LDA (VWN) gives Sc2Au2SnGe (P-4m2) (remark: doubtful: it includes the strain energy of another functional's geometry) an energy of mixing from ScAuSn and ScAuGe in the F-43m structure of 13.42 meV/atom.